Simulation summary

| crystal | space group | system | method | remark | result |
|---|---|---|---|---|---|
| InGa5Sb6 | P3m1 | -2% biaxial strain in the (10-10) plane | HSE06 | - | theoretical minimum direct band gap 0.206 eV |
| Ca3GaO | Pm-3m | -1.6% biaxial strain in the (001) plane | HSEsol | - | density of electronic states g(E) within roughly 0.2 eV on either side of the Fermi level 0.502 states/eV per atom |
| NiGaSb | R-3m | - | HSE06 | doubtful: it includes the strain energy of another functional's geometry | enthalpy of formation -0.3 eV atom⁻¹ |
| In2BiSbSe4 | P2/m | +1.6% biaxial strain in the (001) plane, other dimensions held | GGA-PBEsol | doubtful | E_strain 4.488 meV per atom |
| Hf2LaKO6 | C2/m, #12 | - | r²SCAN | - | mean atomic volume 19 A^3/atom |
| kesterite SnZnAg2S4 | - | - | LDA | - | highest Γ-point phonon frequency of the simulation cell 336.4 1/cm |
| Sn5PbO8 | P-1 | - | r²SCAN | doubtful: it includes the strain energy of another functional's geometry | enthalpy of formation -1.4 eV atom⁻¹ |
| Al4NSb3 | I-42m, #121 | uniaxial strain ∥ [110]: +1.5% | MACE-MPA-0 (machine-learned potential) | without LO-TO splitting | highest optical phonon frequency at Γ 498 1/cm |
| SnGe3S2Se2 | R3m, #160 | at p = 6 GPa | HSE12s | - | mean atomic volume 21 A^3/atom |
| NaH3N3C3O3Cl | R3m, #160 | - | MACE-MPA-0 (machine-learned potential) | without LO-TO splitting | highest optical phonon frequency at Γ 3152 1/cm |
| WVNb | P4/nmm, #129 | - | r²SCAN | - | mean atomic volume 16 A^3/atom |
| V3NbC4 | Pmm2, #25 | - | vdW-DF-C09 | - | density of electronic states g(E) within roughly 0.2 eV on either side of the Fermi level 0.689 states/eV per atom |